DFT results

Crystal & Symmetry & Case & Method & Remark & Largest local d moment surviving at long times in the paramagnet [Bohr magnetons] & Maximum instantaneous local moment of a d shell [Bohr magnetons] \\
\hline
NaAgMnTe2 & P3m1 & - & PBEsol+DMFT & not the ground state & 4.816 & 4.835 \\
NaFeF3 & Pnma & (100) surface, 8.5 Å film & PBEsol+DMFT & - & 3.918 & 3.929 \\
Mg$_2$NiAg & P4/mmm, No. 123 & Zn-on-Ag substitution (Zn$_{Ag}$), 1 in 8 & PBEsol+DMFT & - & 0.068 & 0.840 \\
Fe3Ge & Fm-3m & - & PBEsol+DMFT & - & 2.410 & 2.650 \\
Mn$_2$TiSe$_4$ & Cm, No. 8 & (010) face, 5.2 Å film & PBEsol+DMFT & - & 4.724 & 4.754 \\
Nb$_3$VN$_4$ & P3m1, No. 156 & neutral missing Nb atom (Va$_{Nb}$) (site 3 of 3), 32-atom cell & PBEsol+DMFT & - & 0.515 & 1.883 \\
TlMnSbI$_6$ & P312, No. 149 & (11$\bar{2}$0) face, 11.3 Å film & PBEsol+DMFT & - & 4.868 & 4.881 \\
CrAuSe4 & P2/m & Ta substituting for Cr, 1 in 4 & PBEsol+DMFT & - & 3.236 & 3.455 \\